{"formula": "hexagonal Hf6MoSb2", "sg": "#189", "xc": "r²SCAN", "reflectivity for light of wavelength 450 nm [%]": 51, "reflectivity for light of wavelength 550 nm [%]": 52, "reflectivity for light of wavelength 633 nm [%]": 52, "reflectivity for light of wavelength 650 nm [%]": 53}
{"formula": "ZrPt9Ga2", "sg": "P4/mmm", "xc": "r²SCAN", "reflectivity for light of wavelength 450 nm [%]": 65, "reflectivity for light of wavelength 550 nm [%]": 60, "reflectivity for light of wavelength 633 nm [%]": 56, "reflectivity for light of wavelength 650 nm [%]": 57}
{"formula": "monoclinic LaAcTh2Sb4", "sg": "#10", "xc": "r2SCAN+rVV10", "reflectivity for light of wavelength 450 nm [%]": 39, "reflectivity for light of wavelength 550 nm [%]": 37, "reflectivity for light of wavelength 633 nm [%]": 33, "reflectivity for light of wavelength 650 nm [%]": 32}
{"formula": "tetragonal Y2Mg2Ag", "sg": "#139", "xc": "r²SCAN", "reflectivity for light of wavelength 450 nm [%]": 54, "reflectivity for light of wavelength 550 nm [%]": 64, "reflectivity for light of wavelength 633 nm [%]": 62, "reflectivity for light of wavelength 650 nm [%]": 63}
{"formula": "Ni5S4", "sg": "I-42m", "xc": "r²SCAN", "reflectivity for light of wavelength 450 nm [%]": 47, "reflectivity for light of wavelength 550 nm [%]": 55, "reflectivity for light of wavelength 633 nm [%]": 57, "reflectivity for light of wavelength 650 nm [%]": 59}
{"formula": "orthorhombic Mg3Ag5", "sg": "#65", "xc": "r²SCAN", "reflectivity for light of wavelength 450 nm [%]": 74, "reflectivity for light of wavelength 550 nm [%]": 66, "reflectivity for light of wavelength 633 nm [%]": 79, "reflectivity for light of wavelength 650 nm [%]": 83}
{"formula": "Mg3Ga5", "sg": "Cmcm", "xc": "r²SCAN", "reflectivity for light of wavelength 450 nm [%]": 73, "reflectivity for light of wavelength 550 nm [%]": 70, "reflectivity for light of wavelength 633 nm [%]": 67, "reflectivity for light of wavelength 650 nm [%]": 66}
{"formula": "hexagonal Mg14GaSb", "sg": "#187", "xc": "r²SCAN", "reflectivity for light of wavelength 450 nm [%]": 85, "reflectivity for light of wavelength 550 nm [%]": 85, "reflectivity for light of wavelength 633 nm [%]": 84, "reflectivity for light of wavelength 650 nm [%]": 84}
{"formula": "L10 CrPt", "xc": "r²SCAN", "reflectivity for light of wavelength 450 nm [%]": 67, "reflectivity for light of wavelength 550 nm [%]": 58, "reflectivity for light of wavelength 633 nm [%]": 48, "reflectivity for light of wavelength 650 nm [%]": 48}
{"formula": "orthorhombic Ca3Au3Sn2", "sg": "#63", "xc": "r²SCAN", "reflectivity for light of wavelength 450 nm [%]": 51, "reflectivity for light of wavelength 550 nm [%]": 57, "reflectivity for light of wavelength 633 nm [%]": 57, "reflectivity for light of wavelength 650 nm [%]": 57}
{"formula": "hexagonal CaRh2Ga", "sg": "#194", "xc": "r²SCAN", "reflectivity for light of wavelength 450 nm [%]": 56, "reflectivity for light of wavelength 550 nm [%]": 63, "reflectivity for light of wavelength 633 nm [%]": 64, "reflectivity for light of wavelength 650 nm [%]": 65}
{"formula": "Ti3NiAl2N", "sg": "Fd-3m", "xc": "r²SCAN", "reflectivity for light of wavelength 450 nm [%]": 46, "reflectivity for light of wavelength 550 nm [%]": 47, "reflectivity for light of wavelength 633 nm [%]": 52, "reflectivity for light of wavelength 650 nm [%]": 54}
{"formula": "tetragonal LaIr2SnSb", "sg": "#129", "xc": "r²SCAN", "reflectivity for light of wavelength 450 nm [%]": 42, "reflectivity for light of wavelength 550 nm [%]": 42, "reflectivity for light of wavelength 633 nm [%]": 42, "reflectivity for light of wavelength 650 nm [%]": 43}
{"formula": "rhombohedral Sc3Cu2Al7", "sg": "#166", "xc": "r²SCAN", "reflectivity for light of wavelength 450 nm [%]": 59, "reflectivity for light of wavelength 550 nm [%]": 58, "reflectivity for light of wavelength 633 nm [%]": 59, "reflectivity for light of wavelength 650 nm [%]": 59}
{"formula": "orthorhombic Zr2Se", "sg": "#58", "xc": "r²SCAN", "reflectivity for light of wavelength 450 nm [%]": 49, "reflectivity for light of wavelength 550 nm [%]": 52, "reflectivity for light of wavelength 633 nm [%]": 53, "reflectivity for light of wavelength 650 nm [%]": 54}
{"formula": "CaAu6Zn4", "sg": "P-6m2", "xc": "r²SCAN", "reflectivity for light of wavelength 450 nm [%]": 70, "reflectivity for light of wavelength 550 nm [%]": 81, "reflectivity for light of wavelength 633 nm [%]": 82, "reflectivity for light of wavelength 650 nm [%]": 82}